Computed values

Ag5Pt4 [I4/mmm], neutral platinum on the silver site (Pt(Ag)) (next to 6 Ag and 6 Pt), 27-atom host supercell, Ag-rich regime by optB88-vdW (remark: doubtful: it includes the strain energy of another functional's geometry) → defect formation energy -0.04 eV
IrNb2Rh [P4/mmm] by r2SCAN+D3(BJ)+SOC → electronic DOS in a window of about ±0.4 eV centered on the Fermi energy 0.802 states/eV per atom
Cs3RbCd2Pb2 [Pm] by r2SCAN+rVV10 → calculated largest energy gap near the Fermi level 0.424 eV, calculated HOMO-LUMO gap 0.424 eV
Ge3ZnO4 [Pm] by DFT (LDA) → E_f -1.40 eV per atom
(100)-oriented Mg3SSe2 surface [Immm], slab thickness = 5.7 Å by DFT-r2SCAN → E_surf 1.02 J/m²
(010)-oriented Au3La3Mg2Sn surface [Amm2], slab thickness = 6.5 Å by HISS → vacuum work function 2.91 eV
Au2Cu3InSn6 [P-3m1], neutral Cu vacancy (next to 2 Au and 6 Sn), 36-atom cell, from the pure elements by DFT-HSE06 (remark: doubtful: it includes the strain energy of another functional's geometry) → defect formation energy 0.26 eV
δ-Al3Pd2 by BLYP → electronic DOS in a window of about ±0.4 eV centered on the Fermi energy 0.236 states/eV per atom
Ag2AlCaS4 [I-42m], neutral aluminum vacancy (V(Al)), supercell of 32 atoms by DFT (LDA) → electronic DOS in a window of about ±0.4 eV centered on the Fermi energy 0.363 states/eV per atom
HfZr3Co4Ni4In4 [P-43m] by r2SCAN+rVV10 → magnetic moment per atom 0.49 μ_B/atom
(001)-oriented Ag7Cu2 surface [P-1], slab thickness = 12.0 Å by DFT (LDA) (remark: doubtful: it includes the strain energy of another functional's geometry) → E_surf 1.70 J/m²
ordered Sn0.25Si0.25Ge0.5 [R3m] by DFT-PBEsol → length of lattice vector a 4.123 Å, lattice constant c 40.51 Å
NaNbO3 [R3c], Hg substituting for Na, 1 in 8 by MS-PBEl (remark: doubtful: it includes the strain energy of another functional's geometry) → ΔE_sub 4.67 eV
CrLi2O4 [R-3], nitrogen incorporated on the oxygen sublattice (N(O)) (site 3 of 4), 1 of 24 replaced by PBEsol+SOC → net spin magnetization integrated over the cell 1.002 μB, highest spin magnetic moment among all atomic sites 0.489 μB, magnitude of the largest atomic orbital magnetic moment 0.004 μB
BaBr2H2O7 [C2/c], selenium incorporated on the oxygen sublattice (Se(O)) (site 4 of 4), 1 of 14 replaced by DFT-r2SCAN → length of lattice vector a 13.34 Å, length of lattice vector b 8.544 Å, lattice constant c 9.395 Å, average distance from the dopant site to its nearest neighbor 2.299 Å, atomic volume change ΔΩ/Ω0 11.95 %
S7SeTaW3 [Pm], neutral selenium on the tungsten site (Se(W)) (next to 5 S and 1 Se), supercell of 24 atoms by HSE06+D3(BJ) → electronic DOS in a window of about ±0.4 eV centered on the Fermi energy 0.259 states/eV per atom
Cd2Na2PSb [Cm] by TASK → median energy of optical excitations 4.219 eV
(110)-oriented CdHg2Se4Sn surface [Pmn2_1], slab thickness = 11.4 Å by DFT-PBEsol → VBM depth below vacuum 4.93 eV
Ge2S2Te [Cc] by DFT-HSE06 → length of lattice vector a 9.438 Å, length of lattice vector b 14.82 Å, lattice constant c 6.872 Å
Ca4F5H3 [P-43m] by DFT (LDA) → median energy of optical excitations 9.105 eV
CdSn3Te4 [Pm-3m] by LAK → calculated band gap Eg 0.00 eV; vs lab value: CdSn3Te4 (rock salt, Fm-3m): optical gap 0.8 eV (film, direct, optical transmittance)
Cs4HITe [I4mm], neutral cesium vacancy (V(Cs)) (next to 1 H), 35-atom supercell, referenced to the pure elements by DFT-PBEsol → defect formation energy 2.40 eV
Ca2MgO3 [Immm], (001) surface, 19.5 Å film by DFT-PBEsol → E_surf 1.50 J/m²
Rh2Ni3, (0001) film, about 10 Å thick ({111} on the underlying cubic axes), with Co for the outermost Ni by DFT-HSE06 → vacuum work function 4.31 eV
HfMg2Rh4Zr [P4/mmm] by HISS → electronic DOS in a window of about ±0.4 eV centered on the Fermi energy 0.151 states/eV per atom
CdNi3O7 [R-3] by PET-OMAD-S (machine-learned potential) → GH 32.07 GPa, isotropic Young's modulus in the Voigt–Reuss–Hill (VRH) scheme 87.25 GPa, elastic stiffness coefficient c11 246.8 GPa, elastic stiffness coefficient c12 80.71 GPa, elastic stiffness coefficient c13 61.41 GPa, elastic stiffness coefficient c33 112.7 GPa
As6Ga7Sb [Cm], neutral antimony on the arsenic site (Sb(As)) (site 5 of 6), supercell of 42 atoms by r2SCAN-L → calculated HOMO-LUMO gap 0.023 eV
Ca3MgIn [Cmcm] by DFT-r2SCAN → calculated band gap Eg 0.00 eV
Y4InSnC2 [P-6m2], (11-20) surface, 5.4 Å film by DFT-r2SCAN → E_surf 1.24 J/m²
B6HfZr2 [P-31m], neutral boron vacancy (V(B)), supercell of 27 atoms by r2SCAN+SOC → electronic DOS in a window of about ±0.4 eV centered on the Fermi energy 0.184 states/eV per atom
(100)-oriented CoNi2Pt surface [I-4m2], slab thickness = 3.6 Å by DFT-HSE06 → vacuum work function 4.71 eV
S2Se4Sn2Zr [Cm], two-dimensional crystal, 2L by rSCAN (remark: doubtful) → CBM depth below vacuum 5.76 eV